Computed values

InS in R-3m, rhombohedral by vdW-DF3-opt2 → structural energy difference relative to the Pnnm form 21.63 meV/atom
pyrite-type PbO2 by r2SCAN meta-GGA → structural energy difference relative to the Pnnm form 34.96 meV/atom
pyrite-type MgSe2 in Pa-3, cubic by WC (remark: doubtful: it includes the strain energy of another functional's geometry) → structural energy difference relative to the Pnnm form -45.88 meV/atom